DFT results

According to PET-OMAD-S (machine-learned potential), InGaBAs$_3$(11$\bar{2}$0) surface [P3m1] (5.8-Å-thick slab) has a surface energy σ of 0.32 J/m².
At the DFT-PBE level, the (11-20) surface of In2AsSb [P3m1] (6.8 Å film) shows a surface energy σ of 0.34 J/m².
According to DFT-PBEsol, the (11-20) surface of Ga2AlAs3 [P3m1] (8.1 Å film) (remark: doubtful: it includes the strain energy of another functional's geometry) has a surface energy σ of 0.72 J/m².
At the DFT-PBE level, ordered FeSe$_{0.5}$Te$_{0.5}$(11$\bar{2}$0) surface [P$\bar{6}$m2] (6.0-Å-thick slab) shows a surface energy σ of 0.53 J/m².